Calculated properties

Crystal  Functional  Result
cubic C(110) on a HoNiSb(110) substrate  r²SCAN+rVV10  shortest distance across the interface 2.08 angstrom
Pm-3m HfIr3(111) on R-3m NaScO2(0001)  r²SCAN+rVV10  shortest distance across the interface 2.93 angstrom; dipole potential step across the interface 2.89 eV
P6/mmm ThNi2(10-11) on F-43m BeSe(100)  r²SCAN+rVV10  shortest distance across the interface 2.12 angstrom; dipole potential step across the interface -0.960 eV
Pd3Te2(010) on a tetragonal BaTiO3(100) substrate  r²SCAN+rVV10  shortest distance across the interface 2.32 angstrom; dipole potential step across the interface -0.0652 eV
ScGe(010) on a MoO3(100) substrate  r²SCAN+rVV10  shortest distance across the interface 2.07 angstrom; dipole potential step across the interface -3.74 eV
PtCoO2(01-12) on a BP(111)B substrate  r²SCAN+rVV10  shortest distance across the interface 1.44 angstrom; dipole potential step across the interface -0.158 eV
MgAu(111) on an Ag2ZnSnS4(001) substrate  r²SCAN+rVV10  shortest distance across the interface 2.50 angstrom; dipole potential step across the interface -0.769 eV
TiN(100) on a LaOCl(001) substrate  r²SCAN+rVV10  shortest distance across the interface 2.72 angstrom; dipole potential step across the interface -0.161 eV
Ta(110) on an In2O3(110) substrate  r²SCAN+rVV10  shortest distance across the interface 1.96 angstrom; dipole potential step across the interface 0.994 eV
Fm-3m Ag(111) on P63/mmc K3P(0001)  r²SCAN+rVV10  shortest distance across the interface 2.64 angstrom; dipole potential step across the interface 3.17 eV
ZrSi2(021) on an AlGaAs2(112) [zincblende (110)] substrate  r²SCAN+rVV10  shortest distance across the interface 2.32 angstrom; dipole potential step across the interface 0.472 eV
LaMg(100) on a Na2O(111) substrate  r²SCAN+rVV10  shortest distance across the interface 2.08 angstrom; dipole potential step across the interface 1.05 eV
Ba2BiSbO6(01-12) on a monoclinic Ga2O3(100) substrate, fit 2  r²SCAN+rVV10  shortest distance across the interface 1.89 angstrom
Pd(110) on a trigonal La2O3(01-11) substrate  r²SCAN+rVV10  shortest distance across the interface 2.04 angstrom; dipole potential step across the interface 1.34 eV
YSi(010) on a TeO2(101) substrate, fit 2  r²SCAN+rVV10  shortest distance across the interface 2.12 angstrom; dipole potential step across the interface -1.43 eV
Na(100) on a CoCr2O4(100) substrate  r²SCAN+rVV10  shortest distance across the interface 2.31 angstrom; dipole potential step across the interface -3.08 eV
Au(111) on a GaS(0001) substrate  r²SCAN+rVV10  shortest distance across the interface 2.81 angstrom; dipole potential step across the interface 0.822 eV
LuMg(100) on a PaCl5(110) substrate  r²SCAN+rVV10  shortest distance across the interface 2.57 angstrom; dipole potential step across the interface -2.37 eV
Fm-3m Al(110) on P2/c YTaO4(010), fit 2  r²SCAN+rVV10  shortest distance across the interface 1.85 angstrom; dipole potential step across the interface 0.921 eV
Cd2GeAs4(001) on a Sr3GeO(010) substrate  r²SCAN+rVV10  shortest distance across the interface 2.18 angstrom; dipole potential step across the interface 2.10 eV
P63/mcm Zr5Ge3(10-10) on F-43m GaN(110)  r²SCAN+rVV10  shortest distance across the interface 2.25 angstrom; dipole potential step across the interface -0.522 eV
MgCu2(100) on a BaO(100) substrate  r²SCAN+rVV10  shortest distance across the interface 1.96 angstrom; dipole potential step across the interface 2.24 eV
Os(0001) on a SiC2N4(111) substrate  r²SCAN+rVV10  shortest distance across the interface 2.17 angstrom
δ-NbN(100) on a CaSc2O4(001) substrate  r²SCAN+rVV10  shortest distance across the interface 2.14 angstrom; dipole potential step across the interface 0.682 eV